{"formula": "(110) face of silicon whose topmost atoms each carry a single hydrogen atom", "case": "surface Si atom (bonded to 2 Si, and to 2 F of the adsorbate; 1.1 Å above the adsorbate-free surface's top heavy atom) beside reacted F2 (split into 2 × F (on Si)), 0.80 nm⁻² coverage", "xc": "HSE06 ΔSCF on r²SCAN+rVV10 geometries", "remark": "other products may be lower", "core-level Si 2p3/2 binding energy (from the vacuum level of the adsorbate-free surface, calibrated to one measured line) [eV]": 106.42, "core-level Si 2p3/2 binding-energy shift (relative to the substrate's own line) [eV]": 2.46}
{"formula": "α-cristobalite SiO2(101) surface with 4.9 single silanol groups per nm²", "case": "surface Si atom (bonded to 3 O, and to Si of the adsorbate; 1.7 Å below the adsorbate-free surface's top heavy atom) beside reacted SiF2 (turned into F2HOSi (with OH from the slab, on Si)), 0.61 nm⁻² coverage", "xc": "r²SCAN ΔSCF on r²SCAN+rVV10 geometries", "remark": "its lab check passed, but had no case like this; other products may be lower", "core-level Si 2p3/2 binding energy (from the vacuum level of the adsorbate-free surface, calibrated to one measured line) [eV]": 108.06, "core-level Si 2p3/2 binding-energy shift (relative to the substrate's own line) [eV]": -0.58, "initial-state part of the Si 2p3/2 shift (relative to the substrate's own line) [eV]": -0.25, "final-state (screening) part of the Si 2p3/2 shift (relative to the substrate's own line) [eV]": -0.33}
{"formula": "bare NiSi(010), in the setting Pnma, whose b is the shortest axis", "case": "surface Si atom (bonded to 4 Ni and Si, and to Cl of the adsorbate; 0.1 Å above the adsorbate-free surface's top heavy atom) beside reacted SiH2Cl2 (split into ClH2Si (on Ni and Si) and Cl (on Si)), coverage 0.89 per nm²", "xc": "r²SCAN ΔSCF on r²SCAN+rVV10 geometries", "remark": "its lab check passed, but had no case like this; the thin slab distorts; the surface is metastable, as it has a lower form; other products may be lower", "core-level Si 2p3/2 binding energy (from the Fermi level, calibrated to one measured line) [eV]": 99.87, "core-level Si 2p3/2 binding-energy shift (relative to the substrate's own line) [eV]": 0.30, "initial-state part of the Si 2p3/2 shift (relative to the substrate's own line) [eV]": 0.22, "final-state (screening) part of the Si 2p3/2 shift (relative to the substrate's own line) [eV]": 0.08}
{"formula": "β-Si3N4(10-10) (4.5 NH2/nm², 4.5 NH/nm²)", "case": "surface Si atom (bonded to 4 N; 3.2 Å below the surface's top heavy atom; one of 6 alike)", "xc": "HSE06 ΔSCF on r²SCAN+rVV10 geometries", "remark": "its lab check passed, but had no case like this", "core-level Si 2p3/2 binding energy (from the vacuum level, calibrated to one measured line) [eV]": 105.57}